Simulation summary

1. perovskite-type SrTiO3/BaTiO3 superlattice with (001) interfaces, 1:1 cation layers per repeat, no external stress: PBEsol (remark: not checked against measurements) ΔE vs. 0.5 SrTiO3 (perovskite) + 0.5 BaTiO3 (perovskite) 9.4 meV per formula unit
2. NiAl (Pm-3m), Zr on Ni's site: PBEsol + defect scattering theory (remark: not checked against measurements) residual resistivity per atomic percent in the dilute limit 19.6 μΩ cm per at.%
3. gaseous Ta(OEt)2, name: diethoxotantalum: B2GP-PLYP-D3(BJ)//ωB97X-D3(BJ) (remark: a ground state's spin is unsure) relative electronic energy of the quartet state (doublet = 0) 0.26 eV
4. gaseous B(NMe3)⁺, singlet, cation of: (trimethylamine)boron: ωB97X-D3(BJ) r(B-N) 1.526 Å
5. H2O(a) + I(a) → HI(a) + OH(a) on CoSi2(111) (Si-terminated): RPBE//rev-vdW-DF2 (remark: not checked against measurements) reaction energy relative to isolated adsorbed species, without coadsorbate interactions 0.63 eV
6. monoclinic hafnium(IV) oxide, B on the Hf site, charge 0, spin 1/2, about C1 symmetry, nucleus: Hf with 7 O at 2.02 to 2.35 Å, 2.11 Å from the atom with the most spin: DD-PBE0 on HSE06 geometries (remark: the isotropic part lacks core polarization) isotropic hyperfine coupling constant of ¹⁷⁷Hf -32.5 MHz, axial hyperfine constant b of hafnium-177 with A∥ = a + 2b 1.09 MHz
7. the aqueous cleavage of the Si-Si bond of SiH2(SiH3)-SiH3 (a cluster model of silicon) by water (helped by HF), 3 further explicit waters, etchant at 1 mol/L, direct path with no adduct: PBE0-D3(BJ)/SMD//B3LYP-D4 (remark: this method missed its lab check) free energy of the pre-reaction complex with respect to the isolated reactants at 25 °C 29.9 kJ mol⁻¹, Gibbs free energy of the transition state (Si–O formation, Si–Si cleavage and 4 H transfers) relative to the separated reactants at 25 °C 142.7 kJ mol⁻¹, G_rel of the product complex (25 °C, reference: infinitely separated reactants) -18.3 kJ mol⁻¹
8. amorphous InGaZnO4 (cooled at 270 K/ps), O atom (neighbours Zn at 1.84 Å (which has 3 O), Ga at 1.89 Å (5 O), Zn at 1.92 Å (4 O)), defect-free, quenched sample 2, 1 eV broadening, energy scale calibrated to ZnO's measured peak: r2SCAN with half a core hole (remark: not checked against measurements; a learned potential made the glass) O K-edge σ_abs at peak 1 of 4 1.09 Mb, O K-edge absorption cross section at the 2nd of 4 peaks 0.69 Mb, O K-edge XANES peak cross-section (peak 3 of 4) 0.74 Mb, cross section at the 4th of 4 maxima in the O K-edge XANES 0.71 Mb
9. Ruddlesden–Popper (RP) compound Ba4Hf3O10, cell and ions fully relaxed at 0 GPa, I4/mmm, Ruddlesden-Popper prototype axes ordered a ≤ b: PBEsol (remark: not checked against measurements; its symmetry isn't settled) mean octahedron–anion–octahedron bond angle 179.2 °
10. c-elemental silicon, defect pair of a substitutional Sn impurity and the N interstitial, Q = 0, S = 1/2, point group ~Cs: r2SCAN on HSE06 geometries (remark: sensitive to the k-mesh) total nitrogen spin population 0.01 electrons, total silicon spin population 0.96 electrons, total tin spin population 0.03 electrons
11. surface reaction RuO(Me-amd)(ads) → Ru(Me-amd)(ads) + O(ads) on Ru(10-11), Me-amd: N,N'-dimethylacetamidinate: RPBE//rev-vdW-DF2 (remark: this method puts whole depositions too far uphill) reaction energy relative to isolated adsorbed species, without coadsorbate interactions -0.04 eV
12. α-cristobalite SiO2 cut along the (101) plane and hydroxylated to 4.9 Q³ Si–OH groups per nm², etch step (*O)3HfF + HCl(g) → (*O)2HfClF···*OH (HCl adding across the Hf-O back bond; Hf in place of the reacting Si atom), simulation box with 1.63 nm² in-plane area: rev-vdW-DF2//r2SCAN+rVV10 (remark: not checked against measurements) product energy relative to the separated reactants -0.59 eV, energy change on forming the product from the separated reactants at the most favourable site identified -0.88 eV
13. one C atom filling a single Si vacancy 5.4 Å beneath the Sc-terminated (010) facet of ScSi, axes c < a < b: rev-vdW-DF2 (remark: this method missed its lab check on pure metals; run without spin, though it may be magnetic) substitution energy of C for Si (C referenced to gas-phase CH4 minus 2 H2, Si to solid Si) 3.19 eV
14. bare W(110) surface, reaction SiMe2(C2H4CF3)(NMe2) → C7H15F3NSi* + H* (by C-H scission; SiMe2(C2H4CF3)(NMe2) = (dimethylamino)dimethyl(3,3,3-trifluoropropyl)silane), 1.13 nm² of surface per supercell: RPBE//r2SCAN+rVV10 (remark: not checked against measurements) energy change from isolated reactants to adsorbed products, surface annealed -0.02 eV
15. bulk SiGe (F-43m) in which 3.12% of the germanium sites are occupied by boron (impurity density 7.3×10²⁰ cm⁻³), long-range-ordered alloy, regularly spaced neutral dopants, constrained to the pristine r2SCAN cell, no SO coupling: HSE06 on r2SCAN geometries (remark: not checked against measurements) height of the L valley above the bottom of the conduction band in the pure host 0.427 eV, L-valley energy shift with respect to the CB edge due to doping -0.013 eV
16. SiH2 on Ir(111) precovered with 0.25 ML O in fcc sites, (2×2) cell, molecular adsorbate, areal density 0.98 nm⁻²: vdW-DF2 (remark: not checked against measurements; at best metastable, as a reacted form is lower in r2SCAN+rVV10; a bond of the surface opens) electronic adsorption energy ΔE_ads, exothermic negative -3.45 eV
17. BH2Br* → BH2* + Br* on Mo(110): harmonic transition-state theory on optB88-vdW//rev-vdW-DF2 (remark: the same calculation in rev-vdW-DF2 missed its lab check on barriers; the saddle is mainly another motion than the bond's breaking) log10 of the forward rate coefficient in s⁻¹ at 200 °C 12.0, log10 of the forward rate coefficient in s⁻¹ at 300 °C 12.1, log10 of the forward rate coefficient in s⁻¹ at 400 °C 12.1, log10(k_rev/s⁻¹) at 300 °C, per site at unit coverages 2.4, log10 of the reactive sticking coefficient at 300 °C 0.0
18. gaseous SiH3(SH), name: (sulfanyl)silane: ωB97M-V//ωB97X-D3(BJ) S 3p contribution to the orbital from which the electron is removed in vertical ionisation 88 %, H 1s contribution to the orbital from which the electron is removed in vertical ionisation 11 %, rms radius of the orbital vacated by ionization without geometry relaxation 1.6 Å
19. wurtzite-type Al0.75Sc0.25N with zinc substituted on 8.33% and silicon on 8.33% of the cation sites, σ = 0, Al28Sc12Si4Zn4N48 SQS (one configuration), homogeneous P reversal, wurtzite → h-BN-like → inverted wurtzite: r2SCAN+rVV10 mean anion displacement relative to the cations 1.092 Å, average dynamical charge per anion along the switching path -3.02 e
20. elementary step *Al(N(CH3)2)(Me-amd) → *Al(N(CH3)2) + *Me-amd on the Al/Co termination of CoAl(110), Me-amd: N,N'-dimethylacetamidinate: rev-vdW-DF2 (remark: this method missed its lab check) transition-state energy relative to the adsorbed reactant 0.59 eV
21. wurtzite-type GaN with calcium substituted on 12.5% and zirconium on 12.5% of the cation sites, 0 GPa, Ga36Ca6Zr6N48 quasirandom supercell, single configuration: PBEsol (remark: not checked against measurements) kt² 6.6 %
22. Ga,F-codoped polar orthorhombic ZrO2 (Pca2₁) with Ga on 12.5% of cation sites and F on 6.25% of anion sites, mechanically free, single Zr28Ga4O60F4 SQS, monodomain, long axis as 1, polarization as 3, sign of P taken from the fluorite reference: HSE06 (remark: not checked against measurements; uncertain, as one strain is very soft) piezoelectric strain constant d31 11.8 pm/V, piezoelectric strain constant d32 3.6 pm/V, piezoelectric strain constant d15 57.9 pm/V, piezoelectric strain constant d24 20.0 pm/V
23. the gas-phase dissociative ionization e⁻ + c-Si5H10 → H9Si5 (SMILES [SiH]1[SiH2][SiH2][SiH2][SiH2]1) + H⁺ + 2 e⁻, parent molecule: cyclopentasilane: ωB97M-V//ωB97X-D3(BJ) (remark: not checked against measurements) thermochemical reaction threshold ΔE(0 K) 17.12 eV
24. Si dangling bond back-bonded to three O atoms near the SiO2/Si(110) interface, 4.3 Å into the amorphous SiO2 from interface 2, total charge 0, reaction: Si• + H2 → Si-H + H: r2SCAN+rVV10 (remark: one path at one site in one model; the same calculation in HSE06 missed its lab check) transition-state energy relative to the isolated neutral dangling bond and gas-phase H2 0.44 eV, ΔE_rxn (separated reactants → separated products) 0.40 eV
25. antipolar Pbca ZrO2 co-doped with 6.25% La and 3.12% Ti on the cation sublattice and charge-compensated by 1.56% vacancies on the O sublattice, 0 GPa, Zr29La2TiO63 quasirandom supercell, single configuration: HSE06 on r2SCAN+rVV10 geometries (remark: not checked against measurements) calculated bandgap (counting any defect levels) 4.75 eV
26. amorphous In-Ga-Zn oxide (In:Ga:Zn = 1:1:4), Zn atom (neighbours O at 1.95, 1.96 and 1.97 Å; nearest metal Zn at 2.84 Å; 2.08 Å from the defect) with the most spin in its sphere at an O vacancy (charge +1; the missing O was bonded to 4 Zn; nearest metals Zn at 1.9 Å, Zn at 2.1 Å, Zn at 2.3 Å, Zn at 3.1 Å and In at 3.5 Å): LAK on r2SCAN geometries (remark: a learned potential made the glass; this form is never the stable one in HSE06) s-channel spin population in the atom's projector augmented-wave sphere 0.055 electrons, p-orbital spin population in the atom's PAW sphere 0.054 electrons, nd↑ − nd↓ in the atom's PAW sphere -0.001 electrons
27. aqueous cleavage of the Hf-O bond of Hf(OH)3-OAl(OH)2(H2O) (a cluster model of doped or mixed HfO2) by water, hydrolysis in pure water, 3 additional explicit water molecules: LC-ωPBE-D3(BJ)/SMD//B3LYP-D4 (remark: this method missed its lab check; includes the metal's uptake of water; the metal may hold too few waters; forms with a further bridge, which can be much lower, were left out) free energy of the pre-reaction complex with respect to the isolated reactants at 25 °C -79.7 kJ mol⁻¹, free energy barrier to Hf–O bond breaking measured from the isolated reactants at 25 °C -17.8 kJ mol⁻¹, G_rel of the product complex (25 °C, reference: infinitely separated reactants) -72.9 kJ mol⁻¹
28. ZrO2 (P42/nmc), Al on Zr's site: HSE06 (remark: this charge state isn't settled) nearest-neighbour distance dNN of Al (neighbour: O), charge +3 1.81 Å, displacement of Al from the lattice site in charge state +3 0.77 Å, nearest-neighbour distance dNN of Al (neighbour: O), charge +1 1.82 Å, displacement of Al from the lattice site in charge state +1 0.56 Å, nearest-neighbour distance dNN of Al (neighbour: O), charge -1 1.84 Å, displacement of Al from the lattice site in charge state -1 0.00 Å
29. amorphous Ga-Zn oxide (Ga:Zn = 1:2), Ga atom (bonded to 4 O; 3.58 Å from the defect) at interstitial H (charge -1; as H on metal; nearest metals Zn at 1.6 Å, Zn at 1.6 Å, Zn at 2.6 Å, Zn at 2.8 Å and Zn at 3.5 Å): HSE06 on r2SCAN geometries (remark: such values missed their lab check; a learned potential made the glass; usually not the lowest form at this charge; includes a lasting rearrangement of the glass) ⁷¹Ga NMR quadrupolar coupling parameter C_Q 16.7 MHz
30. hawleyite (cadmium monosulfide), Na interstitial: HSE06 + a hydrogenic model with r2SCAN's band mass (remark: a lower state may be missing; this method missed its lab check) (0/+) CTL above the VBM 2.08 eV, (0/+) CTL below the CBM 0.03 eV [measured: CdS (P63mc): defect level below the conduction band = 31.5 meV (for Na, interstitial donor), defect level below the conduction band = 31.5 meV (for Na, donor, interstitial)]
31. a-In–Ga–Zn–O with cation ratio In:Ga:Zn = 1:1:2, Ga atom (bonded to 5 O; to 4 O without the defect; 2.71 Å from the defect) at interstitial H (charge -1; as a hydroxyl; nearest metals Zn at 2.5 Å, Zn at 2.5 Å, Zn at 2.6 Å, Ga at 2.7 Å and In at 2.8 Å): r2SCAN (remark: such values missed their lab check; a learned potential made the glass; metals trap two of the electrons, and in HSE06 such forms are almost never as stable as charge +1; includes a lasting rearrangement of the glass) ⁷¹Ga NMR quadrupolar coupling parameter C_Q -10.8 MHz, EFG asymmetry parameter η 0.12
32. gaseous AlMe(iPr), name: isopropyl(methyl)aluminium: ωB97X-D3(BJ) q_Hirshfeld(Al) 0.36 e, charge on the methyl ligand from Hirshfeld population analysis -0.19 e, isopropyl Hirshfeld charge -0.17 e, net Hirshfeld spin population at the Al site 0.77, sum of Hirshfeld atomic spin populations over the methyl ligand 0.10, Hirshfeld spin population on the isopropyl ligand 0.13